OH-terminated amorphous SiO2 (4.1 OH nm⁻²), band of the antisymmetric C-H stretch of CH3 bonded to O (6 modes per cell) at the reacting site before the step O-H* + O-Hf(OMe)3* → (O)2Hf(OMe)2* + MeOH (earlier: Hf(OMe)4 monomer binds at O-H and loses OMe as MeOH), 1.5 nm² cell by r2SCAN+rVV10 (remark: such values missed their lab check in r2SCAN+rVV10; one small patch, and a learned potential made the glass) -> harmonic wave number of the lowest-energy mode in the band 3047 cm-1, harmonic wave number of the uppermost mode in the band 3066 cm-1
uncovered (0001) face of ruthenium, band of the rock of CH3 bonded to N (mixed with the antisymmetric N-C stretch of CH3 bonded to N; the 3rd highest in wavenumber of 3 such; 6 modes per cell) at the reacting site after the step Ti(NMe2)4 → Ti(NMe2)3* + NMe2*, 1.0 nm² cell by r2SCAN+rVV10 (remark: such values missed their lab check in r2SCAN+rVV10; the product may have lower forms) -> harmonic wave number of the lowest-energy mode in the band 1036 cm-1, harmonic wave number of the uppermost mode in the band 1084 cm-1
dimerized Si(100) slab (2×1 reconstruction, one terminal H per dimer atom), band of the bend of CH bonded to two C and Ru (mixed with the C-C stretch of CH bonded to two C and Ru; the 2nd highest in wavenumber of 5 such; 2 modes per cell) at the reacting site after the step Si-H* + Ru(EtCp)(dmpd) → Si-Ru(EtCp)* + Hdmpd (dmpd = 2,4-dimethylpentadienyl), 1.2 nm² cell by r2SCAN+rVV10 (remark: the product may have lower forms) -> harmonic wave number of the lowest-energy mode in the band 1212 cm-1, harmonic wave number of the uppermost mode in the band 1243 cm-1
hydroxylated monoclinic HfO2(-111), with 2.3 terminal OH and 2.3 bridging OH per nm², band of the bend of OH bonded to two Hf (the higher in wavenumber of 2 such; 2 modes per cell) at the reacting site before the step O-H* + Si2Cl6 → O-Si(SiCl3)Cl2* + HCl (SiCl3 = trichlorosilyl), 1.3 nm² cell by r2SCAN+rVV10 (remark: such values missed their lab check in r2SCAN+rVV10) -> harmonic wave number of the lowest-energy mode in the band 1081 cm-1, harmonic wave number of the uppermost mode in the band 1089 cm-1
uncovered (111) face of iridium, band of the antisymmetric deformation of CH3 bonded to Ga (mixed with the antisymmetric deformation of CH3 bonded to Ir; 4 modes per cell) at the reacting site after the step GaMe3 → GaMe2* + Me*, 1.0 nm² cell by r2SCAN+rVV10 (remark: such values missed their lab check in r2SCAN+rVV10; the product may have lower forms) -> harmonic wave number of the lowest-energy mode in the band 1405 cm-1, harmonic wave number of the uppermost mode in the band 1434 cm-1
bare Mo(110), band of the antisymmetric C-H stretch of CH3 bonded to Pt (2 modes per cell) at the reacting site after the step Pt(MeCp)Me3 → Pt(MeCp)Me2* + Me*, 1.1 nm² cell by r2SCAN+rVV10 (remark: such values missed their lab check in r2SCAN+rVV10; other bonds also changed, which the equation doesn't show; the product may have lower forms) -> harmonic wave number of the lowest-energy mode in the band 3078 cm-1, harmonic wave number of the uppermost mode in the band 3108 cm-1
ZrO2(001) (monoclinic, hydroxylated, 7.5 bridging OH/nm²), band of the O-H stretch of weakly hydrogen-bonded OH bonded to two Zr (2 modes per cell) at the reacting site after the step O-H* + HfCl4 → O-HfCl3* + HCl, 1.1 nm² cell by r2SCAN+rVV10 (remark: such values missed their lab check in r2SCAN+rVV10; the product may have lower forms) -> harmonic wave number of the lowest-energy mode in the band 3727 cm-1, harmonic wave number of the uppermost mode in the band 3734 cm-1
OH-terminated amorphous InGaZnO4 (6.9 OH nm⁻²), band of the antisymmetric C-H stretch of CH3 bonded to Si (the higher in wavenumber of 2 such; 3 modes per cell) at the reacting site after the step O-H* + O-SiMe2(NMe2)* → (O)2SiMe2* + HNMe2 (earlier: SiMe2(NMe2)2 binds at O-H and loses NMe2 as HNMe2), 1.2 nm² cell by r2SCAN+rVV10 (remark: such values missed their lab check in r2SCAN+rVV10; one small patch, and a learned potential made the glass; the product may have lower forms) -> harmonic wave number of the lowest-energy mode in the band 3098 cm-1, harmonic wave number of the uppermost mode in the band 3104 cm-1